{"formula": "single Cu adatom at an Zn-substituted A-type step of Cu(111), with every second edge atom replaced by Zn", "xc": "transition-state theory on PBEsol with r2SCAN+rVV10's prefactor", "remark": "the same calculation in r2SCAN+rVV10 missed its lab check on barriers; the added element's arrangement is assumed", "rate per path of hopping along the step's foot (25 °C) [s⁻¹]": 2.9e+06, "rate per path of hopping along the step's foot (100 °C) [s⁻¹]": 5e+07, "rate per path of hopping along the step's foot (250 °C) [s⁻¹]": 1.3e+09, "rate per path of hopping along the step's foot (400 °C) [s⁻¹]": 7.5e+09}